Simulation summary

r²SCAN + Boltzmann transport with a constant mean free path predicts that Zr6PtSb2 [P-62m] (r2SCAN structure) (remark: this method missed its lab check; so anisotropic that a polycrystal's value can lie far from the mean) has an ordinary RH at 295 K (H ∥ a, low-field limit, negative if electron-like) of -0.420 ×10⁻¹⁰ m³/C, a normal Hall coefficient at 295 K in a weak magnetic field parallel to c (negative for n-type conduction) of 24.9 ×10⁻¹⁰ m³/C and a 295 K ordinary Hall coeff. (low field, avg. over directions, − for electrons, + for holes) of 8.03 ×10⁻¹⁰ m³/C.

r²SCAN + Boltzmann transport with a constant mean free path gives LiPt7 [Fm-3m, #225] (r2SCAN-optimized geometry) (remark: this method missed its lab check; the mean Hall coefficient's sign depends on the scattering that is assumed; the bands' parts of the mean Hall coefficient nearly cancel, so unequal scattering could change even its sign) a 295 K ordinary Hall coeff. (low field, − for electrons, + for holes) of 0.215 ×10⁻¹⁰ m³/C.

PBEsol + Boltzmann transport with a constant relaxation time predicts that Y11Ni4In9 [Cmmm, #65] (crystal structure from r2SCAN, cell edges c, a, b in order of increasing length) (remark: the same calculation in r2SCAN missed its lab check on Hall coefficients for a constant mean free path; the mean Hall coefficient's sign depends on the scattering that is assumed; so anisotropic that a polycrystal's value can lie far from the mean) has an ordinary RH at 295 K (H ∥ a, low-field limit, negative if electron-like) of -3.39 ×10⁻¹⁰ m³/C, an ordinary RH at 295 K (H ∥ b, low-field limit, negative if electron-like) of -3.04 ×10⁻¹⁰ m³/C, a normal Hall coefficient at 295 K in a weak magnetic field parallel to c (negative for n-type conduction) of 4.21 ×10⁻¹⁰ m³/C and a 295 K ordinary Hall coeff. (low field, avg. over directions, − for electrons, + for holes) of -0.738 ×10⁻¹⁰ m³/C.

PBEsol + Boltzmann transport with electron-phonon scattering predicts that D022 Al3Hf (remark: the same calculation in r2SCAN missed its lab check on Hall coefficients for a constant mean free path) has an ordinary RH at 295 K (H ∥ a, low-field limit, negative if electron-like) of -0.037 ×10⁻¹⁰ m³/C, a normal Hall coefficient at 295 K in a weak magnetic field parallel to c (negative for n-type conduction) of 1.63 ×10⁻¹⁰ m³/C, a 295 K ordinary Hall coeff. (low field, avg. over directions, − for electrons, + for holes) of 0.519 ×10⁻¹⁰ m³/C and a Hall mobility μH limited by electron-phonon scattering (T = 295 K, from orientationally averaged quantities) of 5.3 cm2/V·s.